Simulation summary

compound	symmetry	method	longitudinal sound speed in the polycrystalline material [km/s]	polycrystalline shear wave velocity [km/s]	θD from the mean sound velocity [K]
Sc4Zr2In2ON	I4/mmm	PBEsol	5.990	3.394	434.6